{"formula": "VNbNa2S4", "sg": "P-6m2, #187", "case": "neutral sulfur antisite on the sodium site, 32-atom simulation cell", "xc": "PBEsol+DMFT", "highest long-lived on-site d-electron moment in the paramagnetic (PM) phase [μB]": 0.319, "largest instantaneous d-electron local moment [μB]": 1.885}
{"formula": "InKCs2F4", "sg": "Cm, #8", "xc": "HSE06", "ΔE_f [eV per atom]": -2.49}
{"formula": "Mg4Pt5Sn6", "sg": "Cm", "case": "neutral Pt vacancy (site 1 of 5), 45-atom cell", "xc": "r²SCAN", "density of states N(E) averaged over approximately E_F ± 0.4 eV [states/eV per atom]": 0.370}
{"formula": "CoSrAsO6(11-20) slab", "sg": "P312, #149", "case": "9.7-Å-thick slab", "xc": "HSE06", "maximum atom-resolved spin moment [μB]": 1.444}
{"formula": "Ga3InN2Sb2", "sg": "C2, #5", "case": "tin-on-antimony substitution, 25% Sn substitution", "xc": "PBEsol", "density of states N(E) averaged over approximately E_F ± 0.4 eV [states/eV per atom]": 0.239}
{"formula": "Ta2Si", "sg": "Pnma", "case": "(100) surface, 10.1 Å film", "xc": "r²SCAN", "nearest-neighbor distance averaged over all atoms [Å]": 2.557, "film thickness (nucleus to nucleus) [Å]": 8.886, "smallest interatomic separation [Å]": 2.481}
{"formula": "NiCoFe2Pd", "sg": "P4mm, #99", "xc": "r²SCAN", "magnetic moment per atom [μB per atom]": 1.76}
{"formula": "NiCs2H4(100) slab", "sg": "I4/mmm, #139", "case": "9.1-Å-thick slab", "xc": "HSE06", "computed energy gap [eV]": 2.57}
{"formula": "SnSc3O", "sg": "C2/m, #12", "case": "bismuth-on-tin substitution, site fraction 1/6", "xc": "LDA", "density of states N(E) averaged over approximately E_F ± 0.4 eV [states/eV per atom]": 0.869}
{"formula": "RuTaZr(100) slab", "sg": "I4mm, #107", "case": "11.1-Å-thick slab", "xc": "HSE06", "density of states N(E) averaged over approximately E_F ± 0.2 eV [states/eV per atom]": 0.468}
{"formula": "AlGa2BAs4(11-20) slab", "sg": "R3m, #160", "case": "7.7-Å-thick slab", "xc": "SevenNet-0 (machine-learned potential)", "E_surf [J m⁻²]": 0.34}
{"formula": "La4Al3GaO12", "sg": "P-1", "xc": "r²SCAN", "remark": "doubtful: the cell is unstable against strain in DFT", "VRH shear modulus G [GPa]": 89.58, "isotropic Young's modulus in the Voigt–Reuss–Hill (VRH) scheme [GPa]": 233.4, "ν_H": 0.303, "v_L (polycrystal) [km/s]": 6.873, "transverse elastic wave velocity in the polycrystal [km/s]": 3.656, "Debye characteristic temperature from elastic data [K]": 544.8}
{"formula": "V2WSi6", "sg": "C222", "case": "(001) surface, 12.7 Å film", "xc": "optB86b-vdW", "E_vac − E_F [eV]": 4.25}
{"formula": "Ga2Cu2InMg7", "sg": "I222, #23", "case": "closely spaced impurity pair", "xc": "r²SCAN", "density of states N(E) averaged over approximately E_F ± 0.4 eV [states/eV per atom]": 0.346}
{"formula": "Al8NiSc2", "sg": "P4/mmm, #123", "case": "neutral nickel interstitial, 44-atom simulation cell", "xc": "r²SCAN", "density of states N(E) averaged over approximately E_F ± 0.4 eV [states/eV per atom]": 0.326}
{"formula": "BaCaAu2", "sg": "P4/mmm", "xc": "HISS", "density of states N(E) averaged over approximately E_F ± 0.4 eV [states/eV per atom]": 0.562}
{"formula": "Zn3BeS2Se2", "sg": "R3m, #160", "xc": "PBEsol", "average volume per atom [Å³ per atom]": 19.4}
{"formula": "Nb2TaN3", "sg": "P21/m, #11", "case": "carbon-on-nitrogen substitution (next to 2 Nb and 4 Ta), site fraction 1/12", "xc": "WC", "density of states N(E) averaged over approximately E_F ± 0.4 eV [states/eV per atom]": 0.259}
{"formula": "A15 triniobium aluminide", "sg": "Pm-3n, #223", "xc": "PBEsol", "average volume per atom [Å³ per atom]": 17.0}
{"formula": "PtHf6Se2(10-10) slab", "sg": "P-62m, #189", "case": "19.2-Å-thick slab", "xc": "SCAN+rVV10", "E_vac − E_F [eV]": 3.89}
{"formula": "Mg6Y4Si3Ge", "sg": "P1, #1", "xc": "PBEsol", "density of states N(E) averaged over approximately E_F ± 0.4 eV [states/eV per atom]": 0.486, "excess enthalpy over a mechanical mixture of C2/m Y2Mg3Si2 and C2/m Y2Mg3Ge2 [meV atom⁻¹]": 1.159}
{"formula": "HfTeHI", "sg": "R3m, #160", "xc": "TASK", "electron band mass [m0]": 0.75}
{"formula": "Na2CdSTe", "sg": "P3m1", "case": "(11-20) surface, 11.4 Å film", "xc": "HSE06", "E_surf [J m⁻²]": 0.34}
{"formula": "Al6In2AsSb7", "sg": "P3m1, #156", "case": "tin-on-antimony substitution (site 6 of 7), site fraction 1/28", "xc": "r²SCAN", "remark": "doubtful: the moment doesn't fit the electron count, so bands are partly filled on this k-mesh", "total spin moment per cell [μB]": 0.556, "maximum atom-resolved spin moment [μB]": 0.059}